Task: estimate the HSE06 result for Al3PdZr2 (space group R-3m, no. 166).
Answer: density of states within about 0.2 eV of the Fermi level 0.591 states/eV per atom